Simulation summary

anatase TiO2 (space group I41/amd), (110) surface, 4.0 Å film by PBE+U (remark: doubtful: it includes the strain energy of another functional's geometry) => γ_surf 1.67 J/m2 [expt.: TiO2 (anatase, I41/amd): mean surface energy 0.74 J/m² (anhydrous surface)]
antiperovskite Sc3InC (space group Pm-3m, #221) by PBEsol => cell volume per atom 18.4 Å3/atom
α-quartz SiO2, neutral Si monovacancy (V_Si), 27 atoms per supercell by PBE => average outward displacement of the defect's nearest neighbors -0.096 Å, largest displacement magnitude among host-lattice atoms 0.461 Å
L10 TiGa(110) surface (space group P4/mmm, #123), d_slab = 9.8 Å by SCAN (remark: doubtful: it includes the strain energy of another functional's geometry) => γ_surf 1.65 J/m2
CdSnAs2 (space group R-3m, #166), substitutional Al impurity at the Cd site (Al_Cd), sublattice concentration 1/7 by r²SCAN (remark: doubtful: it includes the strain energy of another functional's geometry) => ΔE_sub -0.43 eV
PtAsF (space group P3m1, #156), isolated sheet, thickness 1 layer by rev-vdW-DF2 (remark: doubtful) => cleavage energy E_cl 0.59 J/m2
Pt2SSe3 (space group P3m1), Cl substituting for S, 1 in 4 by r²SCAN+rVV10 (remark: doubtful: it includes the strain energy of another functional's geometry) => ΔE_sub 0.31 eV
cubic SnO2(001) surface (space group Pa-3, #205), d_slab = 5.1 Å by PBEsol => calculated direct gap E_g,dir 1.197 eV [expt.: bulk SnO2 (rutile, P42/mnm): band gap 3.5 eV]
SiGeC2 (space group P-4m2), (100) surface, 7.9 Å film, hydrogen-capped by PBEsol => calculated direct gap E_g,dir 2.132 eV
Zr3Ru3VSi2(10-10) surface (space group P-62m, #189), d_slab = 17.2 Å by r²SCAN => workfunction 3.45 eV
Mo2Se3Te (space group P3m1, #156), substitutional Cl impurity at the Se site (Cl_Se) (site 1 of 6), Cl doping level: 5.56% by PBE+D3(BJ) (remark: doubtful) => net spin magnetic moment per cell 0.251 μB, largest local spin magnetic moment μ_spin 0.062 μB
Cs2PbO3 (space group Cmcm, #63), neutral O monovacancy (V_O) (3-fold site), 36-atom cell, μ_i = μ_i(pure element) by MACE-MPA-0+D3(BJ) (machine-learned potential) => formation enthalpy 1.58 eV
Ru5Rh2(100) surface (space group C2/m, #12), d_slab = 8.8 Å by PBEsol => γ_surf 3.09 J/m2
BSb (space group F-43m), Zn substituting for B, 1 in 27 by PET-OMat-S+D3(BJ) (machine-learned potential) => ΔE_sub 0.84 eV
Ga6Te5S, sheet by HSE06@PBE (remark: doubtful) => electron affinity 3.67 eV
1T-CrTe2 (space group P-3m1), sheet, 3 layers by LDA => workfunction 5.43 eV
SiGe (space group R-3m), (11-20) surface, 3.9 Å film, hydrogen-capped by rSCAN => VBM depth below vacuum 5.21 eV
MgBi(11-20) surface (space group P-6m2, #187), d_slab = 7.3 Å by PBEsol => electronic DOS in a window of about ±0.2 eV centered on the Fermi energy 0.395 states/eV per atom
SnGeSiN4 (space group Pm), Bi substituting for Ge (site 2 of 2), 1 in 4 by r²SCAN => calculated largest spacing between adjacent energy levels near the Fermi level 0.428 eV, calculated highest occupied to lowest unoccupied eigenvalue gap 0.019 eV
HfZrN2 (space group C2/m), (010) surface, 4.8 Å film by r²SCAN => workfunction 3.81 eV
LaPd2Ga3 (space group P6/mmm, #191) by r²SCAN => electronic DOS in a window of about ±0.4 eV centered on the Fermi energy 0.396 states/eV per atom
InGaAl2P4 (space group P-4m2), Bi substituting for P (next to 2 Al and 2 Ga), 6.25% Bi by PBE0@PBE => calculated largest spacing between adjacent energy levels near the Fermi level 2.365 eV, calculated highest occupied to lowest unoccupied eigenvalue gap 2.365 eV
Hf4C3N (space group Pm-3m, #221), substitutional O impurity at the C site (O_C), sublattice concentration 1/12 by PBE (remark: doubtful) => ΔE_sub -3.51 eV
TiV3Co4Si4 (space group Pm, #6) by PBEsol => mean interatomic distance between cobalt and its 4 nearest neighbouring atoms 2.249 Å
HfTiO4 (space group I4_1/amd, #141) by PBE => highest zone-center phonon frequency of the computed cell 891.2 cm-1
TiMoSi (space group Ima2), Ge substituting for Si, 1 in 8 by r²SCAN => lattice parameter a 4.974 Å, b-axis lattice constant 6.024 Å, lattice constant c 5.961 Å, mean dopant-site bond length (CN = 10) 2.581 Å, per-atom volume change ΔV/V_0 0.657 %
CdI2-type PtO2, isolated sheet, 2-layer by PBE+D3(BJ) => VBM depth below vacuum 6.96 eV
CSi3(11-20) surface (space group P3m1, #156), d_slab = 5.1 Å by optB88-vdW => γ_surf 1.16 J/m2
MgCd2Zn2O5 (space group R3m) by PBE => lattice parameter a 3.387 Å, lattice constant c 42.53 Å
InSbSeTe2 (space group R3m, #160), isolated sheet, 2-layer by r²SCAN+D3(BJ) => calculated band gap 0.00 eV
Lu2S3 (space group R-3c), (0001) surface, 6.0 Å film by HSE06@PBE => VBM depth below vacuum 5.40 eV
Ga2LaYO6 (space group R32, #155) by PBEsol (remark: doubtful: it includes the strain energy of another functional's geometry) => mixing energy relative to GaYO3 and GaLaO3 in the R-3c structure 10.91 meV/atom